1. Hf₄Pt₃Au (Pm): DFT (r2SCAN) bulk resistivity times mean free path along the axis where the product is largest 32.1 ×10⁻¹⁶ Ω m²
2. YNbCo₄B₄ (P4/mmm): DFT (r2SCAN) bulk resistivity times mean free path along the axis where the product is largest 12.4 ×10⁻¹⁶ Ω m²
3. Ni₅Sb₂ (C2/m): DFT (r2SCAN) bulk resistivity times mean free path along the axis where the product is largest 12.3 ×10⁻¹⁶ Ω m²
4. CrRhPt₂ (I4/mmm): DFT (r2SCAN) bulk resistivity times mean free path along the axis where the product is largest 10.3 ×10⁻¹⁶ Ω m²